Simulation summary

formula & symmetry & method & result \\
\hline
Al2Sn2S5 & Pna21 & r2SCAN & bulk modulus 26 GPa \\
TiIrZn2 & P21/m & r2SCAN & nearest neighbours (Zn–Zn) 2.49 Å; nearest neighbours (Ti–Ir) 2.59 Å \\